DFT results

LAK on r2SCAN geometries gives an O atom (bonded to 1 In and 2 Ga; 3.01 Å from the defect) at an O vacancy (charge +2; the missing O was bonded to 3 In and 1 Ga; nearest metals In at 2.2 Å, Ga at 2.2 Å, In at 2.4 Å, In at 2.9 Å and Zn at 3.5 Å) in amorphous InGaZnO4 (remark: such values missed their lab check; a learned potential made the glass) a quadrupole coupling C_Q of ¹⁷O of 4.81 MHz.